Simulation summary

LiTlPdF6 (space group R-3)
functional: r2SCAN meta-GGA
formation energy per atom: -2.0 eV/atom

LiAlTe2 (space group I-42d)
functional: HSEsol
formation energy per atom: -0.8 eV/atom

V2TeSeI2 (space group Imm2)
functional: r²SCAN+rVV10
formation energy per atom: -0.7 eV/atom

Tm$_2$ZnIn (space group Fm$\bar{3}$m, no. 225)
functional: r2SCAN meta-GGA
D$_{calc}$: 9.22 g/cm^3
DOS(E$_F$): 0.65 per eV per atom

IrPdPt$_7$Pb (space group I4/mmm, no. 139)
functional: r2SCAN meta-GGA
D$_{calc}$: 19.59 g/cm^3
ΔE vs. competing phases: 37 meV/atom
cohesion energy: 5.43 eV/atom
DOS(E$_F$): 0.92 per eV per atom

Zn2NiF6 (space group P-31m)
functional: r²SCAN+rVV10
total magnetic moment per atom: 0.0 Bohr magnetons per atom

KGdBe2Ge2 (space group P-3m1)
functional: r2SCAN meta-GGA
D$_{calc}$: 4.65 g/cm^3
ΔE vs. competing phases: 113 meV/atom
cohesion energy: 3.72 eV/atom
DOS(E$_F$): 0.15 per eV per atom

Cs$_2$TlSrBr$_5$ (space group Cmc2$_1$, no. 36)
functional: r2SCAN meta-GGA
theoretical E$_{gap}$: 4.2 eV

CsNaSr$_2$Cl$_6$ (space group Pmn2$_1$, no. 31)
functional: r²SCAN+rVV10
D$_{calc}$: 2.91 g/cm^3
cohesion energy: 3.97 eV/atom

KAgBi$_2$O$_4$ (space group P$\bar{1}$, no. 2)
functional: HSE06 hybrid DFT
theoretical E$_{gap}$: 2.6 eV

VSb$_2$ (space group I4/mcm, no. 140)
functional: DFT (PBEsol)
formation energy per atom: -0.1 eV/atom

Ba$_3$TiTc$_2$O$_9$ (space group Amm2, no. 38)
functional: r2SCAN meta-GGA
D$_{calc}$: 6.78 g/cm^3
ΔE vs. competing phases: 0 meV/atom
cohesion energy: 6.01 eV/atom

Dy$_3$GaO$_6$ (space group Cmc2$_1$, no. 36)
functional: DFT (PBE)
remark: 4f levels left out
theoretical E$_{gap}$: 3.6 eV

Sr2AuBi (space group Fm-3m)
functional: DFT (PBE)
total magnetic moment per atom: 0.0 Bohr magnetons per atom

Li4ZnIrO6 (space group C2/m)
functional: r2SCAN meta-GGA
theoretical min. direct gap: 0.61 eV

Rb$_2$PdO$_2$ (space group Immm, no. 71)
functional: r²SCAN+rVV10
formation energy per atom: -1.2 eV/atom

SrCaSi (space group Pnma, no. 62)
functional: r²SCAN+rVV10
D$_{calc}$: 2.88 g/cm^3
ΔE vs. competing phases: -19 meV/atom
cohesion energy: 3.55 eV/atom

KAlTe$_2$ (space group I4/mcm, no. 140)
functional: DFT (PBE)
formation energy per atom: -0.8 eV/atom

Na$_2$HfS$_3$ (space group C2/m, no. 12)
functional: r2SCAN meta-GGA
D$_{calc}$: 4.28 g/cm^3
ΔE vs. competing phases: -182 meV/atom
cohesion energy: 4.62 eV/atom

LaNi$_3$Al$_6$ (space group P6/mmm, no. 191), treated as non-magnetic
functional: r2SCAN meta-GGA
cell volume per atom: 16 Å3/atom

NaBeP (space group Pnma, no. 62)
functional: r²SCAN+rVV10
formation energy per atom: -0.5 eV/atom

RbCeAuSe$_3$ (space group Cmcm, no. 63)
functional: r²SCAN+rVV10
total magnetic moment per atom: 0.0 Bohr magnetons per atom

EuZnGaO$_4$ (space group R3m, no. 160)
functional: r2SCAN meta-GGA
cell volume per atom: 13 Å3/atom

CuCoMnF6 (space group P1)
functional: r²SCAN+U
D$_{calc}$: 4.37 g/cm^3
ΔE vs. competing phases: 35 meV/atom